With r²SCAN, we obtain for an atomically thin sheet of Ga2SeTe2 (remark: doubtful) an electron work function of 5.53 eV.
Calculations on an atomically thin sheet of WReSe4 (both in-plane lattice constants changed by +2.4%) with DFT-LDA yield an electron work function of 5.11 eV.
With revPBE, we obtain for an atomically thin sheet of NbWS2Se2 (both in-plane lattice constants changed by +3%) (remark: doubtful) an electron work function of 5.68 eV.
With GGA-PBEsol, we obtain for an atomically thin sheet of MoReS4 an electron work function of 4.44 eV.
Calculations on a sheet of GaSbSeTe2 with GGA-PBEsol yield an electron work function of 4.93 eV.
With r²SCAN, we obtain for an atomically thin sheet of Re2S3Se (remark: doubtful: the cells may differ in a second way, such as a distortion that only some of them made, so their differences needn't come from the stated change) an electron work function of 4.57 eV.
Calculations on a sheet of CdO (+2.4% biaxial strain in its plane) with DFT-LDA yield an electron work function of 4.79 eV.
With PBE0, we obtain for an atomically thin sheet of Fe2SSe (uniaxial strain of +3% parallel to the shortest primitive vector) (remark: doubtful: the k-mesh, or the interpolation on it, may be too coarse) an electron work function of 4.73 eV.
Calculations on an atomically thin sheet of CuCo2I6 with r²SCAN yield an electron work function of 5.36 eV.
Calculations on an atomically thin sheet of TiSSe with GGA-PBE (remark: doubtful) yield an electron work function of 5.40 eV.
Calculations on an atomically thin sheet of TaWS2Se2 (uniaxially strained in-plane by +1.6%, normal to a shortest lattice vector, remaining dimensions unchanged) with PBE+SOC (remark: doubtful) yield an electron work function of 5.52 eV.
With GGA-PBE, we obtain for an atomically thin sheet of titanium ditelluride (TiTe2) an electron work function of 4.86 eV.